Simulation summary

According to r²SCAN, PbTa$_{2}$PS$_{2}$ (No. 187) has a bulk modulus of 100 GPa. At the r²SCAN level, 6H-perovskite Ba$_{3}$CeIr$_{2}$O$_{9}$ shows a bulk modulus of 138 GPa.